DFT results

Calculations on Sc2SnP (space group R-3m, no. 166) with SevenNet-0 (machine-learned potential) yield a B0 of 91 GPa.

Calculations on In2Te2BrI (space group Cm, no. 8) with optPBE-vdW yield a B0 of 12 GPa.

Calculations on Ru4Zn2GaGe (space group P4/mmm, no. 123) with SevenNet-l3i5 (machine-learned potential) yield a B0 of 188 GPa.

With PET-OMat-S (machine-learned potential), we obtain for ZrPdSi2 (space group R-3m) a B0 of 137 GPa.

With PET-MAD-S 1.6+D3(BJ) (machine-learned potential), we obtain for LiHfIrSn (space group F-43m, no. 216) a B0 of 142 GPa.

Calculations on GaAl3N2P2 (space group P3m1, no. 156) with PBEsol yield a B0 of 114 GPa.

With PBEsol, we obtain for KBaHgAs (space group F-43m, no. 216) a B0 of 30 GPa.

Calculations on Sr2Pd3 (space group Immm, no. 71) with r²SCAN yield a B0 of 67 GPa.

Calculations on NbIrZn (space group P-6m2) with PET-MAD-S 1.6 (machine-learned potential) yield a B0 of 197 GPa.

With rev-vdW-DF2, we obtain for Al3As3Si3SeS2 (space group P31m, no. 157) a B0 of 34 GPa.

With SevenNet-l3i5+D3(BJ) (machine-learned potential), we obtain for Cs2Rb2Li2BiSb (space group Pm, no. 6) (remark: doubtful: it relaxed to a cell whose proportions differ from the given one's by over 8%) a B0 of 15 GPa.

Calculations on In4GaBSb6 (space group C222) with PET-OMat-S (machine-learned potential) yield a B0 of 43 GPa.

With BEEF-vdW, we obtain for ordered Rb0.8K0.2H (space group R-3m, no. 166) a B0 of 12 GPa.

With HSE06, we obtain for AuAl3P4 (space group P3m1, no. 156) a B0 of 90 GPa.

With PBEsol, we obtain for CdHg2Zn2Te5 (space group I-4m2, no. 119) a B0 of 45 GPa.

Calculations on CsMgAuS2 (space group Cmme, no. 67) with PBEsol yield a B0 of 24 GPa.

Calculations on Be3CdZn3S7 (space group R3m, no. 160) with PBEsol yield a B0 of 80 GPa.

With PBEsol, we obtain for WPtNi2 (space group I-4m2, no. 119) a B0 of 292 GPa.

Calculations on Lu2PdAl6 (space group P-3m1, no. 164) with PET-MAD-S 1.6 (machine-learned potential) yield a B0 of 90 GPa.

Calculations on aluminium telluride (space group Imm2, no. 44) with PET-OMAD-S (machine-learned potential) yield a B0 of 26 GPa.

Calculations on Fr2CuAgO4 (space group Amm2) with PBEsol+U yield a B0 of 31 GPa.

With PBEsol, we obtain for ZrAg3 (space group P63/mmc, no. 194) a B0 of 122 GPa.

With SevenNet-l3i5 (machine-learned potential), we obtain for Sc4InGeC2 (space group P-6m2, no. 187) a B0 of 92 GPa.

Calculations on Y2Zn3Al (space group Cm) with PBEsol yield a B0 of 76 GPa.

With PET-OMat-S (machine-learned potential), we obtain for Ti6HfV2In3 (space group Cmmm, no. 65) a B0 of 100 GPa.

With PBEsol, we obtain for Rb2SeBr4 (space group I4/mmm) a B0 of 10 GPa.

With PET-MAD-S 1.6 (machine-learned potential), we obtain for Y3PdCu2 (space group P4/mmm, no. 123) a B0 of 75 GPa.

Calculations on CdHg2Zn3S6 (space group Pmm2, no. 25) with Stillinger-Weber (force field) yield a B0 of 75 GPa.

Calculations on In2GaBSb4 (space group Pmm2, no. 25) with PBEsol yield a B0 of 53 GPa.

Calculations on MoNi4 (space group R-3m, no. 166) with PBEsol yield a B0 of 226 GPa.

Calculations on Be2Ge2PAs3 (space group C2, no. 5) with PET-OMat-S (machine-learned potential) yield a B0 of 70 GPa.

Calculations on ScZnGaGe (space group Pmmm, no. 47) with MACE-MPA-0 (machine-learned potential) yield a B0 of 82 GPa.